Ti2VO4 (Fdd2) by r²SCAN+U → V NQCC (absolute value) 1.55 MHz, highest NQR transition frequency for V 0.332 MHz
C₈H₁₈Cl₂N₂O₂Zn (P1̄) by r²SCAN+rVV10 → C45 0.8 GPa, C46 0.4 GPa, C56 -2.8 GPa
La2Pt3AlSi4 (P-4m2) by r2SCAN → density of states at the Fermi level 0.34 per eV per atom
Sn₆MgLa (P4/mmm) by r2SCAN (remark: metallic, and in good metals electrons carry most of the heat) → Pugh's ductility index (B/G) 2.67, longitudinal sound velocity vL 3.50 km/s, transverse speed of sound 1.75 km/s, average elastic wave velocity vm 1.96 km/s, Debye temperature θD 196 K, minimum phonon thermal conductivity 0.44 W m-1 K-1
Sc2ZrRu3 (P-3m1) by r2SCAN → Sc–Ru nearest-neighbor distance 2.77 Å, Zr–Ru nearest-neighbor distance 2.78 Å
BaAgSeBr (R-3m) by r²SCAN+rVV10 → energy above the ground-state hull 84 meV atom⁻¹, crystal binding energy relative to isolated atoms 3.92 eV per atom, D_calc 5.38 g/cm³
Zn₆Au₃Y₂ (P6̄2m) by r2SCAN → average Bader volume of Y 16.0 Å³, average Bader volume of Au 26.8 Å³, average Bader volume of Zn 15.6 Å³
Zr₂MgLa (P4mm) by r2SCAN → bare Drude plasma energy 3.21 eV, minimum unscreened ħω_p over polarizations 2.50 eV, lowest plasmon frequency 11.78 eV, plasmonic quality factor −ε1/ε2 at 633 nm 0.42, opaque-surface solar absorptance α_sol 34 %, daylight transmission at 10 nm thickness 21 %